| Crystal | System | Method | Remark | Shortest bond length W-W [Å] | Longest bond length W-W [Å] | Bond length W-C (to the adsorbate) [Å] |
|---|---|---|---|---|---|---|
| bare W(110) | surface W atom (bonded to 10 W, and to C of the adsorbate; level with the adsorbate-free surface's top heavy atom) beside intact adsorbed CO2, coverage 0.88 per nm² | r2SCAN+rVV10 | at best metastable, as a reacted form is lower | 2.68 | 3.36 | 2.10 |